Computed values

CdThBr6 (P-31c, trigonal) was studied in r2SCAN+D4, where its density equals 4.92 g/cm³.

CaSnN2 (R-3m, rhombohedral) was studied in r2SCAN meta-GGA, where its density equals 5.94 g/cm³, its energy above competing phases equals -85 meV/atom and its cohesive energy equals 4.33 eV/atom.

Within PBE+D3, P4S13 (P1, triclinic) is found to have a density of 1.94 g/cm³.

TlCuZrS3 (Cmcm, orthorhombic) (spin polarization neglected) was studied in r2SCAN meta-GGA, where its density equals 5.81 g/cm³ and its cohesive energy equals 4.60 eV/atom.